Computed values

- F on O's site in a stack of monoclinic HfO2(010) between TiN(001) electrodes, 4.4 Å from the electrode's outer plane at interface 1, in the monoclinic HfO2, at a site bonded to 3 Hf, 9.4×10¹³ per cm²: LAK (remark: one site in one model; includes another atom's leaving its site) electrons donated by the defect to the electrode (Bader) 0.53, Bader charge of the F atom -0.82 e